When Li substituting for C in 4H-silicon carbide (4H polytype, quasi-cubic (k) C site, charge +1, Li relaxed off the site, like an interstitial beside a vacancy) is calculated with PBEsol (remark: from a small supercell, whose images affect the defect strongly; sensitive to a small gap between the defect's levels), the stretching constant k(Li–C) for the nearest C among atoms neighboring Li or its starting site is 5.2 eV/Å², the Li–C bond-stretching force constant k (2nd–3rd closest C among the neighbours of Li and of its original site) is 4.4 eV/Å², the longitudinal force constant between Li and each of the 2 nearest Si atoms neighboring it or its starting site is 5.6 eV/Å², the stretching constant k(Li–Si) for the 3rd–4th nearest Si among atoms neighboring Li or its starting site is 3.9 eV/Å², the k_stretch(Li–Si) for the 5th closest Si to Li among those adjacent to it or to its initial site is 3.4 eV/Å² and the k_stretch(Li–Si) for the 6th closest Si to Li among those adjacent to it or to its initial site is 3.8 eV/Å².